formula	space group	theory	result
PoTe	Fm-3m	r2SCAN+rVV10	magnetic moment per atom 0.00 μB per atom
Ba2CoTi2O7	C2/c	r2SCAN+U	cell volume per atom 14.7 A^3/atom
Fe2CrO4	P-4m2	r2SCAN+U	bipolar splitting energy 0.82 eV
AuBaH<sub>3</sub>	#127	r2SCAN	magnetic moment per atom 0.00 μB per atom